crystal & space group & system & functional & remark & result \\
\hline
the reaction SiCl2F* → SiCl2* + F* on Co/Si-terminated CoSi(100) & - & - & r²SCAN+rVV10//rev-vdW-DF2 & the same calculation in rev-vdW-DF2 missed its lab check; the slab's lower magnetic state isn't used & activation barrier from the adsorbed reactant 0.46 eV \\
bare β-Ga2O3(010) & - & surface Ga atom (bonded to 3 O, and to N of the adsorbate; 0.1 Å above the adsorbate-free surface's top heavy atom) beside the adsorbed product of the step SiMe3(NMe2) → SiMe3* + NMe2*, coverage 0.73 per nm² & PBEsol ΔSCF on r²SCAN+rVV10 geometries & its lab check passed, but had no case like this; the surface is metastable, as it has a lower form; its calibration, in a metal, may not carry over; the product may have lower forms & core-level Ga 2p3/2 binding energy (from the vacuum level of the adsorbate-free surface, calibrated to one measured line) 1123.47 eV \\
bare Mo(110) slab & - & reaction [C4H10N]* + MoO2Cl2 → Cl* + [C4H10N]MoO2Cl* at a full inhibitor layer of butylamine (bound by BuNH2 → C4H10N* + ½ H2; 5.9 per nm²), less one molecule per cell,, surface cell area 1.54 nm², p = 10 Pa & transition-state theory on rev-vdW-DF2//r²SCAN+rVV10 & not checked against measurements; from a constrained structure, not a true saddle; other bonds change too; the adsorbed precursor is ionized, so this holds only at about one per cell; the top may be a constrained point on the way into the layer; with estimated vibrations & log10 of the net rate per site in s⁻¹, ignoring competing reactions (250 °C) -3.4; log10 of the net rate per site in s⁻¹, ignoring competing reactions (400 °C) -2.8; log10 of the net rate per site in s⁻¹, ignoring competing reactions (550 °C) -2.3 \\
α-cristobalite SiO2(101) with 4.9 single silanols per nm² & - & band of the torsion of OH bonded to Hf (one mode per cell) at the reacting site after the step Hf-O-H* + SiH3(NiPr2) → Hf-O-SiH3* + HNiPr2 (earlier: HfCl4 binds at O-H and loses Cl as HCl, then H2O replaces the grafted group's Cl with OH, releasing HCl (three times)), 1.6 nm² cell & GGA-PBEsol & not checked against measurements; the product may have lower forms; less sure, as it couples to atoms that were held & infrared intensity (per cell, field normal to the surface) 4.1 km/mol \\
osmium(IV) oxide & P4_2/mnm, No. 136 & at the r2SCAN equilibrium geometry & r²SCAN + SOC + Boltzmann transport with a constant relaxation time & the same calculation in r2SCAN missed its lab check on Hall coefficients for a constant mean free path; a component's sign depends on the scattering that is assumed & ordinary weak-field Hall coefficient at 295 K (negative if electron-like) (field along a) -0.011 ×10⁻¹⁰ m³/C; ordinary weak-field Hall coefficient at 295 K (negative if electron-like) (field along c) -3.28 ×10⁻¹⁰ m³/C; ordinary weak-field Hall coefficient at 295 K (negative if electron-like) (averaged over directions) -1.10 ×10⁻¹⁰ m³/C \\
Al2Lu & Fd-3m, No. 227 & Al_i center & r²SCAN + defect scattering theory & not checked against measurements; a host atom left its site as it relaxed & residual resistivity in the dilute limit 26.8 μΩ cm per at.% \\
amorphous ternary oxide containing indium and zinc in a mole ratio of 1 to 2 & - & Zn atom (neighbours O at 1.86, 1.94, 1.98 and 2.23 Å; nearest metal Zn at 2.79 Å; 2.59 Å from the defect) at interstitial H (charge +1; as a hydroxyl; nearest metals Zn at 2.4 Å, Zn at 2.6 Å, Zn at 2.6 Å, In at 2.7 Å and Zn at 2.8 Å) & r²SCAN ΔSCF & not checked against measurements; a learned potential made the glass; without the cell's charged background, about 0.2 eV higher per unit of positive charge & core-level Zn 2p binding-energy shift (relative to its element's mean in the defect-free film) 0.55 eV \\
amorphous InGaZnO4 (cooled at 270 K/ps) & - & Ga atom (bonded to 5 O; 3.55 Å from the defect) at interstitial H (charge +1; as a hydroxyl; nearest metals Zn at 2.4 Å, Zn at 2.5 Å, Zn at 2.6 Å, Ga at 2.6 Å and In at 2.6 Å) & HSE06 on r²SCAN geometries & such values missed their lab check; a learned potential made the glass & quadrupole coupling C_Q of ⁷¹Ga -13.0 MHz \\
vacancy-compensated Ba-doped Pca2₁ HfO2, Ba on 3.12% of cation sites and vacancies on 1.56% of O sites & - & (001) film, in-plane biaxial strain +3%, a single quasi-random Hf31BaO63 configuration, best (lowest) unconstrained path found for reversing P in 32 f.u. & HSE06 on r²SCAN+rVV10 geometries & - & calculated band gap (at the transition state) 5.23 eV \\
SrPtIn4 & Cmcm & r2SCAN structure, axes a < c < b & r²SCAN + Boltzmann transport with a constant mean free path & not checked against measurements & transverse orbital magnetoresistance Δρ/ρ (averaged over three axes, with field times mean free path at 100 T nm) 3.4 %; transverse orbital magnetoresistance Δρ/ρ (averaged over three axes, with field times mean free path at 1000 T nm) 63 %; longitudinal orbital magnetoresistance Δρ/ρ (averaged over three axes, with field times mean free path at 100 T nm) 1.2 %; longitudinal orbital magnetoresistance Δρ/ρ (averaged over three axes, with field times mean free path at 1000 T nm) 19 % \\
the aqueous cleavage of the Si-N bond of Si(NH2)F2-NH2 (a cluster model of silicon nitride) by HF & - & 3 further explicit waters, etchant at 1 mol/L, associative path & DLPNO-CCSD(T)/CBS//B3LYP-D4 plus ωB97M-V/SMD solvation & this method missed its lab check; ωB97M-V's Si-N barriers are far below those from measured etch rates & Gibbs energy barrier at 25 °C (largest rise from the reactants or any minimum reached first) 52.6 kJ/mol; log10 of the Eyring rate per bond in s⁻¹ (25 °C, 1 mol/L of etchant) 3.6 \\
amorphous ternary oxide containing indium and zinc in a mole ratio of 5 to 1 & - & O atom (bonded to 3 In and 1 Zn; 2.72 Å from the defect) at an O vacancy holding two H (charge +2; as one H on metal and a hydroxyl; the missing O was bonded to 4 In and 1 Zn; nearest metals Zn at 2.0 Å, In at 2.3 Å, In at 2.6 Å, In at 2.7 Å and In at 2.8 Å) & r²SCAN & not checked against measurements; a learned potential made the glass; without the cell's charged background, about 0.2 eV higher per unit of positive charge; with the core hole its sign may differ & initial-state O 1s binding-energy shift (relative to its element's mean in the defect-free film) 0.30 eV; initial-state O 1s binding-energy shift (relative to the same atom without the defect) 0.40 eV \\
zinc-blende Si0.5Ge0.5 & - & C_i center, an ordered alloy, charge -1, spin 1/2, about Cs symmetry, nucleus: Si with 1 C at 1.78 Å and 3 Ge at 2.37 to 2.51 Å, 2.79 Å from the atom with the most spin & HSE & - & net spin on the atom (in its Voronoi cell) 0.016 electrons; net s spin on the atom (in its PAW sphere) 0.005 electrons; net p spin on the atom (in its PAW sphere) -0.003 electrons; net d spin on the atom (in its PAW sphere) 0.004 electrons \\
vacancy-compensated antipolar Pbca-Hf0.5Zr0.5O2 (3.12 cation% La, 3.12 cation% Y, 1.56% of O sites vacant) & - & zero stress, one Hf15Zr15LaYO63 special quasirandom structure (SQS) & r²SCAN+rVV10 & - & effective coordination number of La 6.3; mean bond length of La 2.402 Å; effective coordination number of Hf 6.7; mean bond length of Hf 2.129 Å; effective coordination number of Zr 6.7; mean bond length of Zr 2.149 Å \\
the reaction RhCl(PF3)2* → RhCl(PF3)* + PF3* on Rh(111) precovered with 5.1 C2H5 per nm² & - & 1.57 nm² cell & harmonic transition-state theory on rev-vdW-DF2 & this method missed its lab check on clean surfaces' barriers; may be too fast, as any rise to the separated fragments isn't counted & log10 of the forward rate constant in s⁻¹ (200 °C) 10.6; log10 of the forward rate constant in s⁻¹ (300 °C) 11.0; log10 of the forward rate constant in s⁻¹ (400 °C) 11.2; log10 of the reaction probability per collision from the gas (300 °C, if the layer doesn't block it) 0.0 \\
gaseous HfCpF⁻ & - & doublet, anion of: (cyclopentadienyl)fluorohafnium & ωB97X-D3(BJ) & - & shortest Hf-C distance (center to ligand) 2.489 Å; longest Hf-C distance (center to ligand) 2.612 Å; Hf-F distance 1.959 Å; Cp-Hf-F angle 176 degrees \\
CuAu-type In0.5Ga0.5As & - & Pt_Ga center, net magnetization 0 μB (q = +1), 1 μB (q = 0) & HISS & the spin is unsure; such values missed their lab check & vertical emission energy if radiative (electron capture at charge +1) 0.68 eV; vertical photoionization energy (electron release from charge 0) 0.88 eV; vertical emission energy if radiative (hole capture at charge 0) 0.07 eV; vertical photoionization energy (hole release from charge +1) 0.27 eV \\
the first transition state in the aqueous oxidation of the Si-Ge bond of Si(OSiH3)2(GeH3)-GeH3 (a cluster model of SiGe under its native oxide) by H2O2 & - & 3 further explicit waters, etchant at 1 mol/L, multistep oxidation; at this point: Si-O forms and H transfer & ωB97M-V/SMD//B3LYP-D4 & - & Si-Ge Wiberg bond order (bond to the leaving group) 0.89; intrinsic atomic orbital charge on the central Si 1.11 e; intrinsic atomic orbital charge on the leaving Ge 0.17 e; Si-O Wiberg bond order (forming bond) 0.36 \\
fluorinated bixbyite Y2O3(111), with 3.1 F per nm² & - & reaction Y(acac)* + 2 F* → Y vacancy + YF2(acac)(g) at a top Y atom (originally bonded to 3 O and 3 F), 1.94 nm² cell & r²SCAN+rVV10 & not checked against measurements; a state may be metastable & desorption energy of the etch product 7.63 eV \\
an isolated pair of neutral Li and Pb atoms & - & lowest electronic state found, classical scattering by the repulsive part of the potential, by centre-of-mass energy & scalar-relativistic MP2 & not checked against measurements & momentum-transfer cross section (at 100 eV) 2.46 Å²; momentum-transfer cross section (at 300 eV) 1.31 Å²; momentum-transfer cross section (at 1000 eV) 0.574 Å²; momentum-transfer cross section (at 3000 eV) 0.241 Å² \\
carbon & Fd-3m, No. 227 & Mn_i center & r²SCAN with HSE06 band edges & a lower state may be missing; less sure for a partly filled d or f shell; a charge may not be stable; the host's gap may be too narrow & transition level above valence band (-1/-2) 5.14 eV; transition level below conduction band (-1/-2) 0.16 eV \\
interstitial C at the asymmetric 35.4° grain boundary (1 -4 1)/(-11 -4 5) (Σ27) in bcc W & - & site ranked 3 of 77 from the most stable by a learned potential, 0.78 solute atoms per nm² & GGA-PBEsol & not checked against measurements; the solute changed the boundary's structure & segregation energy from its most stable site in bulk W (negative if bound) -2.68 eV \\
CaTiO3 perovskite with 2 La on Ca sites and 1 calcium vacancy per 8 f.u. & - & lowest arrangement found, stress-free, space group Pmm2, pseudocubic axes a ≤ b ≤ c, single domain at 0 K and fixed strain & DFT-LDA & the same calculation in r2SCAN+rVV10 missed its lab check; the perovskite cell's tilts and polarity may come from its cation order; the cell is polar, so this may be a frozen ferroelectric's response; r2SCAN+rVV10 overestimates undoped CaTiO3's permittivity & mean static permittivity 91.8; static permittivity along a 139; static permittivity along b 87.1; static permittivity along c 49.4 \\
gas-phase dissociative electron attachment e⁻ + InMe2(NEt2) → InMe(NEt2)⁻ + CH3 & - & - & PBE0-D3(BJ)//ωB97X-D3(BJ) & not checked against measurements & thermochemical threshold energy at 0 K 1.09 eV \\